First-principles data

hexagonal CaNi3AgB (P6/mmm, hexagonal)
functional: r2SCAN+rVV10
density: 6.93 g/cm³
energy above competing phases: -16 meV/atom
cohesive energy: 4.69 eV/atom
states at Fermi level: 0.30 per eV per atom

Mg16GaAl12 (I-43m)
functional: r2SCAN meta-GGA
calculated band gap: 0.00 eV

orthorhombic AgCdVO4 (Pnma, orthorhombic)
functional: r2SCAN meta-GGA
bulk modulus: 105 GPa

triclinic Bi23Ge2SbO40 (P1, triclinic)
functional: r2SCANh
formation energy: -1.33 eV/atom

orthorhombic GeS
functional: r2SCAN+rVV10
density: 4.12 g/cm³
energy above competing phases: 20 meV/atom
cohesive energy: 3.85 eV/atom
observed: density = 4.24 g/cm³ (orthorhombic), cohesive energy = 715 kJ/mol (heats of formation)

Ti6ZnGa (P-6m2), (0001) surface
functional: r2SCAN meta-GGA
surface energy: 1.87 J/m2

NaCl-type YBi, (110) facet
functional: r2SCAN meta-GGA
adsorption energy of whole H2 in r2SCAN: -0.21 eV

cubic Tm2MgSe4 (Fd-3m, cubic)
functional: the study of doping limits (r2SCAN+rVV10, against HSE06's band edges)
n-type doping limit below the conduction-band bottom: -0.52 eV
p-type doping limit above the valence-band top: 0.14 eV
lower doping limit: -0.52 eV

tetragonal Ba24RhV7O40 (I-4m2, tetragonal)
functional: r2SCAN+U
volume: 17.5 Å³/atom

hexagonal Li3Ta7O19 (P6_3/m, hexagonal)
functional: HSE06 hybrid DFT
calculated band gap: 4.44 eV

V2O5 (Pnma), Te on V's site
functional: the study of a defect in HSE06 (with r2SCAN+rVV10's lattice and size correction)
defect's donor level by HSE06, below the conduction-band bottom: 0.98 eV
defect's acceptor level by HSE06, above the valence-band top: 3.04 eV
defect's deepest level by HSE06, from the nearer band edge: 0.98 eV

hexagonal Al2CO (P6_3mc, hexagonal)
functional: r2SCAN+rVV10
bulk modulus: 207 GPa

orthorhombic HfSnO3 (Pbam, orthorhombic)
functional: r2SCAN meta-GGA
shear modulus: 61 GPa
Young's modulus: 152 GPa

tetragonal TaMnPd6 (P4/mmm, tetragonal)
functional: r2SCAN meta-GGA
formation energy: -0.48 eV/atom

tetragonal Th2Ge (I4/mcm, tetragonal), (312) facet
functional: r2SCAN meta-GGA
work function: 3.23 eV

tetragonal AgCuAl2S4 (I-42m, tetragonal)
functional: r2SCAN meta-GGA
electronic permittivity by r2SCAN: 5.67